With r2SCAN-L, we obtain for Sc4RuZn (No. 123) a calculated E_gap of 0.00 eV.
With HSE06, we obtain for the In3Se2S2 (110) surface (No. 12) (14.8 Å thin film) a calculated E_gap of 0.75 eV.